Computed values

When the (11-20) surface of TaNbC2 [R-3m] (4.7 Å film) is calculated with r²SCAN, the mean distance to the nearest neighbour is 2.167 Å, the distance between the film's outermost nuclei is 3.197 Å and the shortest distance between two atoms is 2.101 Å. We ran RPBE on a (100) film of TiNbO4 (about 10 Å thick ({110} on the underlying tetragonal axes), with S for the outermost O) and found that its net magnetic moment is 0.1 μB per atom. When a neutral Al monovacancy (3-fold site) in Al2 N1 P1 [P3m1, trigonal] (36-atom cell, from the pure elements) is calculated with PBE+D4 (remark: doubtful: it includes the strain energy of another functional's geometry), the formation energy is 3.3 eV. We ran PBEsol on tin disulfide (SnS$_2$) [Fdd2, orthorhombic] and found that its volume is 28 Å³ per atom. We ran r²SCAN on YPtSn [F-43m] and found that its density of states within about 0.4 eV of the Fermi level is 0.861 states/eV per atom. When Ni replacing Co (site 3 of 3) in Co5 Fe1 [P$\bar{6}$m2, hexagonal] (5% Ni) is calculated with PBEsol, the lattice constant a is 2.455 Å, the lattice constant c is 12.05 Å, the mean distance from the doped site to its 12 nearest neighbours is 2.448 Å and the change in volume per atom is -0.017 %. We ran HSE06 on AlInGa2O6 [R3] and found that its theoretical band gap is 4.4 eV. We ran MACE-MPA-0 (machine-learned potential) on Si replacing Al in Al1 As1 B2 P2 [Imm2, orthorhombic] (1 in 5) and found that its substitution energy is 0.5 eV. We ran SevenNet-0 (machine-learned potential) on a neutral Ti monovacancy in a sheet of ordered Hf$_{0.5}$Ti$_{0.5}$Te$_2$ (36-atom cell, from the pure elements) and found that its formation energy is 2.7 eV. We ran PBE on a (001)-oriented surface of C49-titanium disilicide (7.1 Å film) (remark: doubtful: it includes the strain energy of another functional's geometry) and found that its surface energy is 1.6 J/m². We ran PET-OMat-S (machine-learned potential) on ordered Sn$_{0.5}$Ge$_{0.5}$Se$_{1.5}$S$_{0.5}$ [P1, triclinic] and found that its formation energy is -0.3 eV per atom. We ran LDA on CuAu-ordered GaP$_{0.5}$As$_{0.5}$ and found that its theoretical widest gap near the Fermi level is 1.074 eV and its theoretical gap between filled and empty levels is 1.074 eV. When GaP0.5As0.5 (alloy, F-43m) is measured, the band gap is 2.05 eV.